Simulation summary

Crystal  Space group  Case  Method  Result  experimental value
K2 Mn2 Mo1 N4  P4<sub>2</sub>/nnm, #134  -  DFT-r2SCAN  density 3.52 g cm⁻³; cohesive energy of the solid 4.04 eV/atom  -
Na2CrO3  Fddd  -  r²SCAN+U+rVV10  density 3.96 g cm⁻³; signed distance to the hull of all other phases (positive above) 50 meV atom⁻¹  -
titanium oxydifluoride  P3<sub>1</sub>21, #152  -  DFT-PBE  density 2.95 g cm⁻³; signed distance to the hull of all other phases (positive above) -50 meV atom⁻¹; cohesive energy of the solid 5.98 eV/atom  TiOF2 (cubic, Pm-3m): density 3.09 g/cm³ (X-ray diffraction)
Tm3Pd4Zn4  Immm  -  DFT-PBE  density 9.58 g cm⁻³; electronic density of states at the Fermi level N(E<sub>F</sub>) 0.43 per eV per atom  -
rubidium hexafluoroantimonate  Fm-3m, #225  -  DFT-r2SCAN  density 2.58 g cm⁻³; cohesive energy of the solid 3.83 eV/atom  -
Be1 Os1 W6  Pm-3, #200  -  DFT-r2SCAN  density 17.95 g cm⁻³; cohesive energy of the solid 7.33 eV/atom; electronic density of states at the Fermi level N(E<sub>F</sub>) 0.71 per eV per atom  -
Au1 Ga2 Pd2 Sr1  Cmmm, #65  -  DFT-r2SCAN  density 9.19 g cm⁻³; signed distance to the hull of all other phases (positive above) 1 meV atom⁻¹; electronic density of states at the Fermi level N(E<sub>F</sub>) 0.34 per eV per atom  -
Ce1 In4 Pt1  Cmcm, #63  -  DFT-r2SCAN  density 9.23 g cm⁻³; signed distance to the hull of all other phases (positive above) 4 meV atom⁻¹; cohesive energy of the solid 3.86 eV/atom; electronic density of states at the Fermi level N(E<sub>F</sub>) 0.36 per eV per atom  -
Eu1 Pd3 Si2  P6/mmm, #191  -  DFT-PBE  density 8.22 g cm⁻³; signed distance to the hull of all other phases (positive above) 63 meV atom⁻¹; cohesive energy of the solid 4.44 eV/atom; electronic density of states at the Fermi level N(E<sub>F</sub>) 0.77 per eV per atom  -
Th2ZrPt3Sn3  P3m1  -  DFT-r2SCAN  density 11.20 g cm⁻³; cohesive energy of the solid 6.08 eV/atom  -
KPd2O3  R-3m  -  r²SCAN+rVV10  density 5.08 g cm⁻³; signed distance to the hull of all other phases (positive above) -26 meV atom⁻¹; cohesive energy of the solid 3.99 eV/atom  -
LuYCu2Te4  P2/m  -  r²SCAN+rVV10  density 6.96 g cm⁻³; signed distance to the hull of all other phases (positive above) 31 meV atom⁻¹; cohesive energy of the solid 4.41 eV/atom  -
Hf1 Ir1 Os1  Pnma, #62  -  DFT-r2SCAN  density 19.33 g cm⁻³; cohesive energy of the solid 7.73 eV/atom; electronic density of states at the Fermi level N(E<sub>F</sub>) 0.71 per eV per atom  -
Ba1 Cu1 F5  C2/c, #15  -  DFT-r2SCAN  density 4.86 g cm⁻³; signed distance to the hull of all other phases (positive above) 33 meV atom⁻¹; cohesive energy of the solid 4.25 eV/atom  -
GdPt2Si2  P4/nmm  -  DFT-PBE  density 11.38 g cm⁻³; signed distance to the hull of all other phases (positive above) -83 meV atom⁻¹; cohesive energy of the solid 5.87 eV/atom; electronic density of states at the Fermi level N(E<sub>F</sub>) 0.54 per eV per atom  -
cubic molybdic oxide  -  NSP calculation  DFT-PBE  density 4.30 g cm⁻³; cohesive energy of the solid 5.76 eV/atom; electronic density of states at the Fermi level N(E<sub>F</sub>) 0.17 per eV per atom  MoO3 (Pnma): density 4.69 g/cm³ (298 K); MoO3 (rhombic, Pnma): cohesive energy 5.5367 eV per atom (0 K)
Cs4 Pb9  I4mm, #107  -  DFT-PBE  density 6.16 g cm⁻³; signed distance to the hull of all other phases (positive above) 21 meV atom⁻¹; cohesive energy of the solid 2.45 eV/atom  -
Be2 Pd2 S5 Zn1  I-4m2, #119  -  DFT-r2SCAN  density 4.42 g cm⁻³; signed distance to the hull of all other phases (positive above) 29 meV atom⁻¹; cohesive energy of the solid 4.05 eV/atom  -
ZrPtBe2  Cmcm  no spin  DFT-r2SCAN  density 9.21 g cm⁻³; cohesive energy of the solid 5.37 eV/atom; electronic density of states at the Fermi level N(E<sub>F</sub>) 0.64 per eV per atom  -
barium monoferrite  Pmna, #53  -  r²SCAN+U  density 4.80 g cm⁻³; signed distance to the hull of all other phases (positive above) 101 meV atom⁻¹  BaFe2O4 (hexagonal, P63/mmc): density 4.78 g/cm³ (298 K, X-ray)
trilithium bismuthide  P6/mmm, #191  -  DFT-r2SCAN  density 3.32 g cm⁻³; signed distance to the hull of all other phases (positive above) 130 meV atom⁻¹; cohesive energy of the solid 2.25 eV/atom  Li3Bi (cubic, Fm-3m): density 4.98 g/cm³
FeCl3  R-3  -  DFT-PBE  density 2.43 g cm⁻³; signed distance to the hull of all other phases (positive above) -124 meV atom⁻¹; cohesive energy of the solid 3.07 eV/atom  density 2.898 g/cm³ (298 K), cohesive energy 3.05 eV per atom (heats of formation)
Hg1 K4 Li2 S4  I4/mmm, #139  -  r²SCAN+rVV10  density 2.84 g cm⁻³; cohesive energy of the solid 3.04 eV/atom  -
Ba1 Ge2 Pd2  I4/mmm, #139  -  DFT-r2SCAN  density 7.38 g cm⁻³; cohesive energy of the solid 4.29 eV/atom; electronic density of states at the Fermi level N(E<sub>F</sub>) 0.55 per eV per atom  -
zinc imide  Pmn2<sub>1</sub>, #31  -  DFT-r2SCAN  density 3.98 g cm⁻³; signed distance to the hull of all other phases (positive above) 39 meV atom⁻¹  -
CsKPb2F6  Fm-3m  -  DFT-r2SCAN  density 5.23 g cm⁻³; signed distance to the hull of all other phases (positive above) 66 meV atom⁻¹; cohesive energy of the solid 3.89 eV/atom  -
Hf2 Lu1 Na1 O6  R3, #146  -  r²SCAN+rVV10  density 8.38 g cm⁻³; cohesive energy of the solid 7.17 eV/atom  -
Ba1 Mn1 Sb2  I4/mmm, #139  -  r²SCAN+rVV10  density 5.96 g cm⁻³; cohesive energy of the solid 3.63 eV/atom; electronic density of states at the Fermi level N(E<sub>F</sub>) 0.12 per eV per atom  -
La5 Ni1 Pb3  P6<sub>3</sub>/mcm, #193  -  DFT-r2SCAN  density 7.87 g cm⁻³; signed distance to the hull of all other phases (positive above) 42 meV atom⁻¹; cohesive energy of the solid 4.32 eV/atom; electronic density of states at the Fermi level N(E<sub>F</sub>) 0.77 per eV per atom  -
Ag1 F3 Li1  Im-3, #204  -  DFT-r2SCAN  density 5.24 g cm⁻³; signed distance to the hull of all other phases (positive above) 16 meV atom⁻¹; cohesive energy of the solid 3.47 eV/atom; electronic density of states at the Fermi level N(E<sub>F</sub>) 0.65 per eV per atom  -
phosphonium bromide  P4/nmm, #129  -  r²SCAN+D4  density 2.48 g cm⁻³; signed distance to the hull of all other phases (positive above) -115 meV atom⁻¹  density 2.292 g/cm³ (288 K, buoyancy)
HfNBr  P4/nmm  -  r²SCAN+D4  density 7.80 g cm⁻³  -